{"formula": "KNbO3", "sg": "P4mm", "case": "-2.25% uniaxial strain along [110], other dimensions held", "xc": "GW (G0W0 from PBE)", "calculated direct band gap [eV]": 3.740}
{"formula": "hexagonal Cu9Ni", "sg": "P-6m2", "case": "+2% [11-20] uniaxial strain, lateral dimensions fixed", "xc": "EAM (force field)", "E_strain [meV per atom]": 2.760, "axial stress under uniaxial loading (tensile positive) [GPa]": 3.607}
{"formula": "tetragonal Ta2S5", "sg": "I4/mmm", "xc": "PET-MAD-S 1.6 (machine-learned potential)", "Debye temperature (elastic) [K]": 257.6}
{"formula": "rhombohedral In4NP3", "sg": "R3m", "case": "-3% uniaxial deformation along [1-100]", "xc": "GFN1-xTB (tight binding)", "average volume per atom [Å3/atom]": 24}
{"formula": "Heusler MnNi2Ge", "sg": "Fm-3m", "xc": "LDA (VWN)", "net magnetization [μB/atom]": 1.0}
{"formula": "tetragonal GaFe2Mn", "sg": "I4/mmm", "xc": "rVV10", "remark": "doubtful: it includes the strain energy of another functional's geometry", "formation energy from the elements [eV atom⁻¹]": -0.1}
{"formula": "orthorhombic AgMo", "sg": "Cmmm", "case": "(010) plane strained biaxially by -1.2%", "xc": "WC", "density of states within about 0.2 eV of the Fermi energy [states/eV per atom]": 0.703, "mean carrier speed at the Fermi energy [10⁵ m/s]": 5.667}
{"formula": "TiPTe3", "case": "sheet", "xc": "r²SCAN", "E_vac − E_F [eV]": 4.2}
{"formula": "1T-TiS2", "case": "(0001) plane strained biaxially by +2%", "xc": "DFT-LDA", "remark": "without LO-TO splitting", "ω_max(Γ) [cm^-1]": 373}
{"formula": "orthorhombic NbTaCs2O6", "sg": "Pmm2", "case": "(001) plane strained biaxially by -2.4%", "xc": "HSE06@PBE", "calculated energy gap [eV]": 3.9}
{"formula": "orthorhombic VBaO2S", "sg": "Pmm2", "xc": "r²SCAN", "density of states within about 0.2 eV of the Fermi energy [states/eV per atom]": 0.240, "spin polarization P close to the Fermi level [%]": 98.55, "highest spin magnetic moment among all atomic sites [Bohr magnetons]": 1.002}
{"formula": "rhombohedral Zn2Cd2Be3S7", "sg": "R3m", "xc": "GGA-PBEsol", "electron effective mass [m_e]": 0.26}
{"formula": "Sc2CS", "sg": "P3m1", "case": "-0.75% biaxial strain in the (0001) plane", "xc": "PET-OMat-S (machine-learned potential)", "E_strain [meV per atom]": 0.774, "direction-averaged in-plane stress σ_ip (positive for tension) [GPa]": -0.821}
{"formula": "monoclinic Sn2Cd2S3Se", "sg": "Cm", "case": "at 6 GPa", "xc": "PBE0", "calculated direct band gap [eV]": 1.412}
{"formula": "TaNbN2", "sg": "P3m1", "xc": "MACE-MPA-0 (machine-learned potential)", "C44 [GPa]": 42.01, "Poisson's ratio (Hill)": 0.411, "polycrystalline P-wave velocity [km s⁻¹]": 5.376, "polycrystalline shear wave velocity [km s⁻¹]": 2.087, "Debye temperature (elastic) [K]": 301.5}
{"formula": "hexagonal MoTa5N6", "sg": "P-6m2", "case": "(0001) plane strained biaxially by +2.4%", "xc": "vdW-DF-C09", "density of states within about 0.4 eV of the Fermi energy [states/eV per atom]": 0.164, "E_strain [meV per atom]": 28.92, "direction-averaged in-plane stress σ_ip (positive for tension) [GPa]": 17.54}